First-principles data

With r²SCAN, we obtain for YScCu (I4mm) (remark: doubtful) a phonon-limited resistivity along the c axis at 300 K of 179.6 uOhm cm.

With r²SCAN, we obtain for CuNiLaSi (#187) (remark: doubtful) a phonon-limited resistivity along the c axis at 300 K of 128.2 uOhm cm.